| formula | symmetry | theory | result |
|---|---|---|---|
| Ga2NiPtSr | P4/nmm | r²SCAN | states at the Fermi level per eV per atom of its element (Sr 4d) 0.33; states at the Fermi level per eV per atom of its element (Ni 3d) 0.68; states at the Fermi level per eV per atom of its element (Pt 5d) 0.25; states at the Fermi level per eV per atom of its element (Ga 4s) 0.075; states at the Fermi level per eV per atom of its element (Ga 4p) 0.43 |
| Br8RbTi2 | P-1 | r2SCAN+U+rVV10 | states at the Fermi level per eV per atom of its element (Ti 3d) 3.49; states at the Fermi level per eV per atom of its element (Br 4p) 0.30 |
| NiSbO4 | I41md | r2SCAN+U | states at the Fermi level per eV per atom of its element (Ni 3d) 0.051; states at the Fermi level per eV per atom of its element (Sb 5s) 0.00; states at the Fermi level per eV per atom of its element (Sb 5p) 0.003; states at the Fermi level per eV per atom of its element (O 2p) 0.032 |
| Zr2MnIr3 | R-3m | r²SCAN | states at the Fermi level per eV per atom of its element (Zr 4d) 0.88; states at the Fermi level per eV per atom of its element (Mn 3d) 0.61; states at the Fermi level per eV per atom of its element (Ir 5d) 0.55 |
| Ag3HfZn12 | P4/mmm | r²SCAN | states at the Fermi level per eV per atom of its element (Hf 5d) 0.87; states at the Fermi level per eV per atom of its element (Ag 4d) 0.033; states at the Fermi level per eV per atom of its element (Zn 3d) 0.006 |
| Ca8Pd2Zn | Cm | r²SCAN | states at the Fermi level per eV per atom of its element (Ca 3d) 0.59; states at the Fermi level per eV per atom of its element (Pd 4d) 0.072; states at the Fermi level per eV per atom of its element (Zn 3d) 0.004 |
| Pd5Sn7 | C2 | r²SCAN | states at the Fermi level per eV per atom of its element (Pd 4d) 0.18; states at the Fermi level per eV per atom of its element (Sn 5s) 0.081; states at the Fermi level per eV per atom of its element (Sn 5p) 0.32 |
| AlCo4Mn3 | I4/mmm | r²SCAN | states at the Fermi level per eV per atom of its element (Mn 3d) 0.56; states at the Fermi level per eV per atom of its element (Co 3d) 0.52; states at the Fermi level per eV per atom of its element (Al 3p) 0.13 |